First-principles data

At the DFT-r2SCAN level, the yttrium iridium copper boride YIr2CuB (space group P4/mmm) shows a ⟨V<sub>Bader</sub>⟩(Y) of 13.1 Å^3, a ⟨V<sub>Bader</sub>⟩(Ir) of 20.2 Å^3, a ⟨V<sub>Bader</sub>⟩(Cu) of 12.6 Å^3 and a ⟨V<sub>Bader</sub>⟩(B) of 6.8 Å^3. At the DFT-r2SCAN level, CaMn<sub>3</sub>N<sub>3</sub> (calcium manganese nitride) (space group #11) shows a V<sub>zz</sub>(Ca) of -1.22 ×10²¹ V/m², an asymmetry parameter η of the Ca EFG tensor of 0.57, a Ca quadrupolar coupling constant C<sub>Q</sub> (absolute value) of 1.20 MHz and a highest Ca NQR frequency of 0.249 MHz. According to r²SCAN+rVV10, Ba<sub>6</sub>Sb<sub>2</sub>PCl<sub>3</sub> (space group #12) has an average Bader charge of Ba of 1.37 e, an average Bader charge of Sb of -1.83 e, an average Bader charge of P of -1.90 e and an average Bader charge of Cl of -0.89 e. At the DFT-r2SCAN level, intermetallic ScPd<sub>15</sub>Cu<sub>4</sub> (space group #123) shows a lightness (L*) of 84, a CIELAB a* of 1, a colour coordinate b* of 2 and a colour coordinate C* (CIELAB) of 2.